Calculated properties

Task: estimate the rev-vdW-DF2 result for Zr$_8$Pt$_2$AgAu [I4/mmm] (remark: doubtful: it includes the strain energy of another functional's geometry).
Answer: energy of mixing ΔE$_{mix}$ (reference states: Zr$_4$PtAg and Zr$_4$PtAu, both in space group P4/mmm) -1.139 meV per atom